First-principles data

gaseous tetraethylgermane (GeEt4), C atom (bonded to 2 H, C and Ge; one of 4 alike), isolated-molecule calculation
functional: RPBE ΔSCF on r²SCAN+rVV10 geometries
binding energy Eb of the carbon 1s level with respect to the vacuum level on a scale anchored to one measured peak: 289.59 eV
C 1s BE shift from C with 4 bonded H neighbors in CH₄ vapor: -1.25 eV

amorphous SiO₂ film surface with an areal OH density of 4.1/nm², inhibitor layer of hexamethyldisilazane (bound by SiMe3(NHSiMe3) + H* → SiC3H9* + SiC3H11N), surface cell area 1.45 nm²
functional: HSE06-D3(BJ)//r²SCAN+rVV10
remark: r2SCAN+rVV10 missed its lab check on layers' densities and losses; one patch of a glass that a learned potential made; the slab has a lower form
reaction energy per newly adsorbed molecule as the surface density rises from 0 to 0.7 molecules/nm²: -0.91 eV
reaction energy per newly adsorbed molecule as the surface density rises from 0.7 to 1.4 molecules/nm²: -0.89 eV
reaction energy per newly adsorbed molecule as the surface density rises from 1.4 to 2.1 molecules/nm²: -0.67 eV
reaction energy per newly adsorbed molecule as the surface density rises from 2.1 to 2.8 molecules/nm²: -0.51 eV
reaction energy per newly adsorbed molecule as the surface density rises from 2.8 to 3.4 molecules/nm²: -0.18 eV

bare a-InGaZnO₄, surface Ga atom (bonded to 3 O, and to Cl of the adsorbate; 1.1 Å below the adsorbate-free surface's top heavy atom) beside reacted Si2Cl6 (split into Cl5Si2 (on O and Zn) and Cl (on Ga)), adsorbed at an areal density of 0.86/nm²
functional: HSE06 ΔSCF on r²SCAN+rVV10 geometries
remark: its lab check passed, but had no case like this; one small patch, and a learned potential made the glass; other products may be lower
gallium 2p3/2 core-electron binding energy shift (ΔCEBE) from the same level in the substrate: 0.70 eV

Co4/Ti(0001), lowest-energy isomer identified, without surface reaction
functional: r²SCAN+rVV10
remark: this method missed its lab check; the slab's magnetism may be an artefact; its magnetic state differs between methods; the reference is hcp Co, though this method puts fcc lower
energy per atom above the bulk-metal reference: 0.42 eV

reaction Ru(cymene)(chd)* → Ru(chd)* + cymene* on Ru(0001) precovered with 10.1 H per nm², 1.59 nm² cell, chd: 1,3-cyclohexadiene, cymene: p-cymene
functional: optB88-vdW//rev-vdW-DF2
remark: the same calculation in rev-vdW-DF2 missed its lab check on clean surfaces' barriers; the search may have missed a lower arrangement of the layer; the path may rise further; any barrier to entering the layer is left out; only an estimate, as no saddle converged
transition-state energy referenced to the vapour-phase reactant: -0.45 eV

HfCl₄ adsorption on Si(100)-2×1 with a single Cl on each atom of every dimer, associative (non-dissociative) adsorption at 0.85 nm⁻²
functional: CCSD(T)-corrected RPA+rSE//r²SCAN+rVV10
remark: not checked against measurements
adsorption energy, negative when adsorption is favourable: -0.34 eV

gaseous c-C4F6, name: hexafluorocyclobutene
functional: binary-encounter-Bethe (BEB) theory on Hartree-Fock orbitals with an ωB97M-V threshold
maximum total electron-impact ionization cross section: 10.7 Å²

antipolar Pbca HfO₂ (001) slab in vacuum (6 cation layers), indices referred to a 10.0 × 5.2 × 5.0 Å cell, in-plane lattice parameters optimized, as-cut areas used, clean surfaces
functional: r²SCAN+rVV10
remark: not checked against measurements; the k-mesh can miss a band edge
IP (average of both sides): 7.12 eV
mean electron affinity of the two faces: 3.09 eV
calculated VBM–CBM gap (counting any surface states): 4.0 eV

amorphous In-Ga-Zn oxide (In:Ga:Zn = 1:3:2), O atom (bonded to 2 Ga and 1 Zn; 2.64 Å from the defect) at an O vacancy holding one H (charge -1; as H on metal; the missing O was bonded to 3 Ga; nearest metals Ga at 1.4 Å, In at 2.1 Å, Zn at 2.4 Å, Ga at 3.3 Å and Ga at 3.4 Å)
functional: LAK on r²SCAN geometries
remark: such values missed their lab check; a learned potential made the glass; metals trap two of the electrons, and in HSE06 such forms are almost never as stable as charge +1
nuclear quadrupole coupling constant C_Q of ¹⁷O: 4.38 MHz

N₂H₄ adsorbed on the clean β-Ga₂O₃(010) surface, associative (non-dissociative) adsorption at 0.73 nm⁻²
functional: ωB97M-V//r²SCAN+rVV10
remark: the surface is metastable, as it has a lower form
adsorption energy, negative when adsorption is favourable: -3.21 eV

Hf on In's site near the interface of amorphous HfO2 on amorphous In3GaZn2O8, 3.1 Å into the amorphous In3GaZn2O8 from interface 1
functional: HISS
remark: one site in one model; shallow levels aren't counted
lowest-formation-energy charge state across the whole amorphous In₃GaZn₂O₈ band gap: 1 e

gas-phase reaction Li(NEtMe) → Li + NEtMe
functional: r²SCAN-D4//PBE0-D3(BJ)
remark: not checked against measurements
reaction enthalpy for bond cleavage at 298 K: 221.2 kJ mol⁻¹

Si-terminated MnP-type NiSi(001) with 7.8 O atoms per nm², deposited at random and annealed, average of 2 samples, as-cut top layer 0.59 Å above the next (Ni) layer, surface cell area 103 Å²
functional: PBEsol + Boltzmann transport
remark: the same calculation in r2SCAN missed its lab check on pure metals; the bare face reconstructs in this cell
diffusivity of surface scattering, 1 - p (0 if perfectly specular): 0.600
resistivity increase due to surface scattering times film thickness, per surface, for thick films, averaged over the direction of current flow: 10.40 μΩ cm nm
resistivity increase due to surface scattering times film thickness, per surface, for thick films carrying current along [010]: 15.24 μΩ cm nm
resistivity increase due to surface scattering times film thickness, per surface, for thick films carrying current along [100]: 5.54 μΩ cm nm

F_O defect in a-Ga-Zn-O (Ga/Zn = 1/2), O site originally coordinated by Ga (1.89 Å) and three Zn (1.96, 2.01, 2.02 Å), EF at the CBM, referenced to ½F₂ and ½O₂
functional: r2SCAN
remark: a learned potential made the glass; not checked against measurements; one site in one model; in a larger cell the conduction band may take its electrons; the ion has left its site, so it's more like an interstitial near a neutral vacancy
ΔEf (charge -1): 0.44 eV

decomposition of chemisorbed or physisorbed CH₃C(CH₂)NCCH to surface-bound CH₃C(CH)NCCH and H on Co/Si-terminated CoSi(100)
functional: r²SCAN+rVV10//rev-vdW-DF2
remark: the same calculation in rev-vdW-DF2 missed its lab check; the slab's lower magnetic state isn't used
transition-state energy relative to the adsorbed reactant: 0.62 eV

Pt4 cluster adsorbed on the bare (100) surface of distorted cubic TaN, most stable structure that is 3D or stands on the surface
functional: PBEsol
remark: a soft, vacancy-free slab, unlike the real crystal
shortest Pt-Pt internuclear distance in the cluster: 2.52 Å
minimum distance to surface N atoms: 2.01 Å
sum of the Bader charges of the cluster atoms: -1.28 e
cluster net spin magnetic moment from Hirshfeld analysis: 0.0 Bohr magnetons
E_adh (vs. isolated cluster at its as-adsorbed geometry, positive if bound): 10.76 eV

polycrystalline fcc Al interconnect line with no liner, AR = 2 (depth/width), T = 295 K, fully diffuse walls (p = 0), grain size equal to line width
functional: r²SCAN + a Boltzmann-Landauer line model
remark: not checked against measurements; some of the line model's inputs missed their lab checks; the comparison may favor copper
resistance normalized to a Cu line with a 2 nm liner at 10 nm trench width: 0.458
resistance normalized to a Cu line with a 2 nm liner at 20 nm trench width: 0.810
resistance normalized to a Cu line with a 2 nm liner at 50 nm trench width: 1.08

O vacancy with added F near the interface of SiO2 on the polar faces of GaN, Ga-face (0001) GaN/a-SiO₂ interface 1, 0.7 Å into the SiO₂
functional: HSE06
remark: one site in one model; one charge is only metastable; this method missed its lab check
0/-1 trap level above the GaN valence band edge: 3.51 eV

initially clean anatase TiO₂(101) after adsorption of 2.6 HBr/nm², reaction HBr(g) → HBr(surface, split or whole), 1.16 nm² supercell
functional: rev-vdW-DF2//r²SCAN+rVV10
remark: not checked against measurements
average reaction energy from zero to this coverage: -1.06 eV
mean energy of reaction for raising the coverage from 1.7 per nm² to this value: -1.10 eV

otherwise H-terminated diamond (111) surface, reaction H(g) + CH3* → CH2* + H2(g) (abstraction by a radical) at a surface C atom, H on an adjacent C, 0.88 nm² surface cell
functional: HSE06-D3(BJ)//r²SCAN+rVV10
remark: r2SCAN+rVV10 missed its lab check on barriers
activation barrier from the adsorbed state: 0.40 eV
energy of the transition state above the separated reactants: 0.37 eV
reverse reaction barrier relative to the adsorbed product state: 0.56 eV
max(Ej − Ei) over all states i and later states j of the reaction path, including the desorbed state: 0.40 eV

5-coordinate surface site on α-AlF₃(011̄2), reaction Al* + 3 F* + 2 NMe3(g) → Al vacancy + AlF3(NMe3)2(g) at a top Al atom (originally bonded to 5 F), 1.92 nm² supercell
functional: r²SCAN+rVV10
remark: not checked against measurements
net reaction energy per atom removed: 2.48 eV

CH₃F adsorbed on the Ir(111) surface
functional: rev-vdW-DF2
intramolecular C–H bond length of the adsorbed species: 1.10 Å
intramolecular C–F bond length of the adsorbed species: 1.41 Å

H-transfer step from adsorbed CHC(O)CHC(C)O to the Mo(111) surface, CHC(O)CHC(C)O* → CC(O)CHC(C)O* + H*
functional: non-spin-polarized r²SCAN+rVV10//rev-vdW-DF2
remark: the same calculation in rev-vdW-DF2 missed its lab check; these minima needn't be the lowest
intrinsic forward barrier from the minimum immediately before the transition state: 0.018 eV
ETS − E(local minimum just after the TS): 0.889 eV

polar orthorhombic Hf₀.₅Zr₀.₅O₂ (space group 29) with cation-site La at 6.25% and compensating O vacancies on 1.56% of the O sublattice, biaxially strained (-1%) (001) film, single Hf₁₅Zr₁₅La₂O₆₃ SQS, coherent polarization reversal by exchange of the polar and nonpolar spacer layers
functional: r²SCAN+rVV10
remark: this method missed its lab check; real films switch at far lower fields
intrinsic coercive field from max. dE/dP along the path, forward switching: 12.0 MV/cm
intrinsic coercive field from the maximum slope of the switching path, backward: 5.0 MV/cm